Computed values

compound & case & functional & Bader charge of the reacting Mo atom at the transition state [e] & Bader charge of the reacting N atom at the transition state [e] & Bader charge of the reacting H atom at the transition state [e] \\
\hline
bare (110) face of molybdenum & reaction aniline → NHPh* + H* (by N-H scission), slab cell with a surface area of 1.12 nm² & r2SCAN+rVV10 & 0.26 & -1.17 & -0.01 \\